{"formula": "K2GeCl4F2", "sg": "C2/m", "xc": "r2SCAN meta-GGA", "volume [Å³/atom]": 23}